Simulation summary

tetragonal UCuP<sub>2</sub> [I4/mmm] by r2SCAN meta-GGA → imaginary part of the interband dielectric function at 0.5 eV 37, imaginary part of the interband dielectric function at 0.75 eV 24, imaginary part of the interband dielectric function at 1 eV 18, imaginary part of the interband dielectric function at 1.25 eV 15, imaginary part of the interband dielectric function at 1.5 eV 19, imaginary part of the interband dielectric function at 2 eV 22